Calculated properties

1. (010)-oriented Y2ScRh3 surface (Cmmm, no. 65), 14.1 Å film: r²SCAN (remark: doubtful) density of states within about 0.2 eV of the Fermi level 0.563 states/eV per atom
2. (100)-oriented Sn5Se5S surface (C2/m, no. 12), 12.2 Å film: WC density of states within about 0.2 eV of the Fermi level 0.598 states/eV per atom
3. MnSnSe4 (C2/m, no. 12), freestanding sheet, 2 layers: LDA density of states within about 0.2 eV of the Fermi level 0.366 states/eV per atom, spin polarisation near the Fermi level -2.50 %, largest spin moment on one atom 2.734 μB
4. Sc3Ag2Ga4 (C2/m, no. 12): GGA-PBEsol density of states within about 0.2 eV of the Fermi level 0.592 states/eV per atom, shear modulus (Hill average) 54.25 GPa, Young's modulus (Hill average) 136.4 GPa, Poisson's ratio (Hill average) 0.257, longitudinal speed of sound in a polycrystal 5.032 km/s, transverse speed of sound in a polycrystal 2.879 km/s